Calculations on cyclo-CCCH2CHCHCCH2CH adsorbed on Rh(211) with optB88-vdW//rev-vdW-DF2 (remark: the same calculation in rev-vdW-DF2 missed its lab check) yield a formation energy ΔEf with respect to gaseous CH4 and H2 of 7.88 eV.

Calculations on the reaction 2 [AlCl3]2(g) + 1/2 [ScCl3]2(g) + 6 H2(g) → Al3Sc(s) + AlCl3(g) + 12 HCl(g) with ωB97M-V with measured sublimation enthalpies and rev-vdW-DF2's formation energy of the solid (remark: this method missed its lab check) yield a reaction enthalpy at 298 K of 15.36 eV.

With transition-state theory on RPBE//r²SCAN+rVV10, we obtain for the etch step (*Si)SiF3 + H2O(g) → *SiH + SiF3(OH)(g) (H2O breaking the last Si-Si back bond; once the site has reacted with 2 HF) on Si(110), with one H on each top Si atom (1.25 nm² cell) (remark: r2SCAN+rVV10 missed its lab check on barriers) a log10 of the reaction rate per free site in s⁻¹ from the gas phase at 1 Torr and 25 °C of -19.1, a log10 of the reaction rate per free site in s⁻¹ from the gas phase at 1 Torr and 250 °C of -10.2 and a log10 of the reaction rate per free site in s⁻¹ from the gas phase at 1 Torr and 600 °C of -5.3.

Calculations on the cleavage of the Ga–N bond by H3PO4 in water for the GaCl2(H2O)-NH2 cluster model of GaN (pathway with the entering group first bound to the metal, at 1 M etchant with 3 more explicit waters) with ωB97M-V/C-PCM//B3LYP-D4 (remark: this method missed its lab check; in ωB97M-V/SMD it lies below a neighboring minimum, so is no barrier from that side; includes the metal's uptake of water; the metal may hold too few waters) yield a G_rel of the 1st TS (forming Ga–O bond, 25 °C, zero at separated reactants) of 9.1 kJ/mol.

With r²SCAN + transition-state theory with a kT/h prefactor, we obtain for an O vacancy near the interface of amorphous HfO2 on amorphous InGa3Zn2O8 (2.0 Å into the amorphous HfO2 from interface 1, total charge +1, reaction: H in the O vacancy → the vacancy + H on a nearby anion) (remark: one path at one site in one model; may include a change elsewhere in the stack; not checked against measurements) a log10(k_forward [s⁻¹]), ZPE included, at 125 °C of -6.5 and a log10(k_forward [s⁻¹]), ZPE included, at 400 °C of 1.7.

Calculations on the solute Cu on the (111) surface of Pt (Fm-3m) (Cu substituting for an edge Pt atom of the close-packed B-type step (triangular microfacet) on unreconstructed vicinal (332), terrace width 12.8 Å, one Cu per 8.3 Å of step) with PBEsol (remark: converged only to about 0.04 eV) yield a WF shift vs. the pristine surface of -0.07 eV.

Calculations on an In atom (bonded to 4 O; to 5 O without the defect; 2.16 Å from the defect) at an O vacancy (charge 0; the missing O was bonded to 3 In and 1 Ga; nearest metals In at 1.6 Å, In at 2.2 Å, In at 2.5 Å, Ga at 2.6 Å and Zn at 3.4 Å) in low-density a-InGaZnO4 (ρ = 4.75 g/cm³) with LAK on r²SCAN geometries (remark: such values missed their lab check, which had only other elements; a learned potential made the glass) yield a quadrupole coupling constant C_Q of ¹¹⁵In of -152 MHz.

With r²SCAN, we obtain for the •Ge≡O3 defect near the GeO2/Ge(001) interface (3.7 Å into the amorphous GeO2 from interface 2, total charge 0, reaction: Ge-H + H′2 → Ge-H′ + HH′) (remark: one path at one site in one model; the products have a lower arrangement; not checked against measurements) an activation energy for the reverse reaction, Ea,r of 2.86 eV and an energy of the final state relative to the initial state of 0.29 eV.

With optB88-vdW//r²SCAN+rVV10, we obtain for the reaction Si-H* + MoOCl4 → Si-(MoOCl4·H)* on (0001)-oriented 4H-SiC whose topmost Si atoms each carry one chemisorbed H (0.98 nm² of surface per supercell) (remark: not checked against measurements; on the hexagonally stacked one of this polytype's two terraces) a reaction energy from the separated reactants to the adsorbed products of -0.42 eV.

Calculations on polar orthorhombic (Pca21) HfO2 with Ca on 3.12% of the cation sites and compensating vacancies on 1.56% of the O sites ((001) film at -2% biaxial strain, one quasi-random Hf31CaO63 cell, uniform polarization reversal through the tetragonal structure) with LDA (remark: not checked against measurements) yield an energy barrier for polarization reversal of 60.3 meV per formula unit, an energy of the polarization-reversed state with respect to the starting state, for a fixed dopant arrangement of 20.4 meV per formula unit and a c-axis spontaneous polarization, half the polarization change on switching of 57.0 μC/cm².

With r²SCAN + T-matrix and Boltzmann transport, we obtain for interstitial H in monoclinic ZrO2 (P21/c) (charge +1, no free-carrier scattering, averaged over directions) (remark: this method missed its lab check on dopants that give free carriers; the defect's scattering is probably a little low; the host's anharmonic force constants fit less well than usual) a n_defect for a 10% reduction in κL at 300 K of 3.1e+20 cm^-3.

With r²SCAN+rVV10//rev-vdW-DF2, we obtain for the CH3NC(CH2)NCH3 + O → CH3NC(CH2)NCH2 + OH reaction with all species adsorbed on Ru(10-11) (remark: the same calculation in rev-vdW-DF2 missed its lab check) an Ea relative to separately adsorbed reactants of 1.45 eV.

Calculations on the reaction [O]* + MoCl5 → Cl* + [O]MoCl4 at a full inhibitor layer of butanoic acid (bound by nPrCOOH → C4H7O* + O* + ½ H2; 3.9 per nm²) on clean Mo(110) (1.54 nm² of surface per supercell) with rev-vdW-DF2//r²SCAN+rVV10 (remark: not checked against measurements) yield a ΔETS (vs. separated reactants) of -0.11 eV, a reaction energy from the separated reactants to the adsorbed products of -1.20 eV and an overall reaction energy, separated reactants to separated products of -0.02 eV.

With r²SCAN, we obtain for SnLa (Cmcm) (crystal structure from r2SCAN, cell edges c, a, b in order of increasing length) a specific Sharvin conductance, (001) plane of 0.523 ×10¹⁵ S/m², a specific Sharvin conductance, (100) plane of 0.151 ×10¹⁵ S/m², a specific Sharvin conductance, (010) plane of 0.245 ×10¹⁵ S/m², a specific Sharvin conductance, (110) plane of 0.166 ×10¹⁵ S/m², a specific Sharvin conductance, (101) plane of 0.392 ×10¹⁵ S/m² and a specific Sharvin conductance, (011) plane of 0.493 ×10¹⁵ S/m².

With RPBE//rev-vdW-DF2, we obtain for Ti(cyclo[CCHCHCHCHCH]) adsorbed on N/Ti-terminated TiN(100) (remark: the same calculation in rev-vdW-DF2 missed its lab check) a formation energy w.r.t. Ti(s) + CH4(g) + H2(g) of 8.72 eV.

With r²SCAN+rVV10, we obtain for a 2-atom Mo cluster on monolayer h-BN (unreacted with the surface) (remark: this method missed its lab check; the flat form isn't level) an energy of the heaped or upright form less the flat-lying form of 0.15 eV.

Calculations on a substrate-free Hf0.5Zr0.5O2 film with a thickness of 2 cation layers, cut parallel to the (100) plane of the polar Pca21 crystal (polar axis: c, ordering: alternate Hf and Zr planes, adsorbates: none, face labels: by as-cut polarization) with one-shot HSE06 on r²SCAN+rVV10 orbitals and geometries (remark: not checked against measurements; the film left that phase as it relaxed, and what it became depends on the search; the k-mesh can miss a band edge) yield an ionization potential (IP) on the positive-polarization side of 8.35 eV, an IP (P⁻ surface) of 8.35 eV, an electron affinity of the positive polar surface of 2.79 eV, an electron affinity of the negative polar surface of 2.80 eV and a calculated bandgap energy (counting any surface states) of 5.56 eV.

Calculations on a 5-layer stack of WSe2 in AbA BcB CbC BcB AbA stacking (site letters run upward through the stack, cations lowercase and anions uppercase) with HSE06-D3(BJ) on r²SCAN+rVV10 geometries (remark: not checked against measurements) yield an electrostatic potential jump from the vacuum below to the vacuum above of -0.1 mV and an OOP 2D polarization (positive when pointing up) of -0.001 pC/m.

Calculations on the Mo + Lu system (two neutral atoms in free space) (lowest-energy electronic solution found, vs. two non-interacting atoms) with scalar-relativistic r²SCAN (remark: not checked against measurements) yield an interaction energy at a separation of 1.4 Å of 28.68 eV, an interaction energy at a separation of 1.5 Å of 16.87 eV, an interaction energy at a separation of 1.6 Å of 9.653 eV, an interaction energy at a separation of 1.8 Å of 2.410 eV, an interaction energy at a separation of 2 Å of -0.294 eV and an interaction energy at a separation of 2.2 Å of -1.132 eV.

With transition-state theory on rev-vdW-DF2//r²SCAN+rVV10, we obtain for the reaction [C2H3O2]* + Zr(NMe2)4 → NMe2* + [C2H3O2]Zr(NMe2)3 (Zr(NMe2)4 = tetrakis(dimethylamido)zirconium) at a full inhibitor layer of acetic acid (bound by AcOH + OH* → C2H3O2* + H2O; 3.4 per nm²), less one molecule per cell, on non-crystalline SiO2 with 4.1 surface OH groups per square nanometer (1.45 nm² supercell, gas pressure 10 Pa) (remark: not checked against measurements; an unconfirmed saddle; one patch of a glass that a learned potential made; the slab has a lower form; with estimated vibrations) a log10 of the site-normalised net rate (s⁻¹) at 150 °C, parallel reactions not considered of -1.0, a log10 of the site-normalised net rate (s⁻¹) at 250 °C, parallel reactions not considered of -1.8 and a log10 of the site-normalised net rate (s⁻¹) at 350 °C, parallel reactions not considered of -2.3.

Calculations on the Al vacancy on Y-terminated C15 Al2Y(100) (ideal cut, lowest-energy termination) with RPBE (remark: not checked against measurements; its lowest form is Y vacancy plus Y on Al's site; may include the magnetism of the slab's underside; uses lower magnetic states in which it wasn't relaxed; this ideal face wouldn't be stable in equilibrium) yield an E_form^eff (T = 300 °C, vs. bulk crystal at exact stoichiometry) of 0.28 eV.

With transition-state theory on ωB97M-V//r²SCAN+rVV10, we obtain for HfI4 adsorbed on a full inhibitor layer of acetylacetone (enol) (bound by Hacac + OH* → C5H7O2* + H2O; 3.3 per nm²), less one molecule per cell, on amorphous HfO2 with 6.7 OH per nm² (1.19 nm² cell) (remark: not checked against measurements; one patch of a glass that a learned potential made; with estimated vibrations) an Arrhenius E_des for intact molecular desorption at 250 °C of 1.89 eV, a log10 of the molecular desorption rate constant in s⁻¹ at 150 °C of -4.0, a log10 of the molecular desorption rate constant in s⁻¹ at 250 °C of 0.3 and a log10 of the molecular desorption rate constant in s⁻¹ at 350 °C of 3.2.

Calculations on the elementary step C2H4* → CH2CH* + H* at the Co/Si-terminated (100) surface of CoSi with rev-vdW-DF2 yield a C-H bond length in the transition state (breaking bond) of 1.16 Å, a ν_imag of the transition state (magnitude, slab frozen) of 385 cm⁻¹, a Q_ads^TS (Bader, net) of -0.67 e and a ΔE_ZPE‡ for the forward reaction of -0.09 eV.

Calculations on the reaction HF* → F* + H* on Al/Ir-terminated IrAl(110) with RPBE//rev-vdW-DF2 yield an activation barrier relative to the adsorbed reactant of 0.08 eV and an ETS relative to the gas-phase reactant of 0.08 eV.